Simulation summary

Compound	Symmetry	Method	Result
orthorhombic Bi2 Ho5 Pd1	Pnma	r2SCAN+rVV10	μ_Pd (excl. 4f moments) 0.03 μ_B
rhombohedral Dy3 Na3 Pa1 S8	R3̄m	DFT-r2SCAN	μ_Pa (excl. 4f moments) 0.90 μ_B
TmCuB5O10	Ibam	DFT-r2SCAN	μ_Cu (excl. 4f moments) 0.71 μ_B
monoclinic Pa1 Rb2 Sm2 Te6	C2/m	r2SCAN+rVV10	μ_Pa (excl. 4f moments) 1.05 μ_B
rhombohedral B6 Co12 Sm1	R3̄m	DFT-r2SCAN	μ_Sm (excl. 4f moments) -0.09 μ_B; μ_B (excl. 4f moments) -0.07 μ_B
trigonal Nd1 Np1 O6 Sc1	P3̄1c	DFT-r2SCAN	μ_Np (excl. 4f moments) 1.01 μ_B; μ_O (excl. 4f moments) -0.04 μ_B
orthorhombic Dy1 Fe4 Si2	Pnnm	DFT-r2SCAN	μ_Dy (excl. 4f moments) -0.10 μ_B; μ_Si (excl. 4f moments) -0.07 μ_B